Calculated properties

PET-OMAD-S (machine-learned potential) run on Sc2CS (space group P3m1) finished: incompressibility = 81 GPa
GGA-PBEsol run on AlB2-type titanium diboride (space group P6/mmm) (remark: without LO-TO splitting) finished: highest Γ-point phonon frequency = 902 cm-1
PBE+U run on GdZrF7 (space group P21) finished: largest local magnetic moment (spin contribution) = 6.830 μ_B
PET-OMAD-S (machine-learned potential) run on scandium monoarsenide (ScAs) (space group Fm-3m), using the ScP cell parameters finished: longitudinal sound speed in the polycrystalline material = 6.129 km/s, polycrystalline transverse sound velocity = 3.317 km/s, Debye temperature from elastic constants = 420.2 K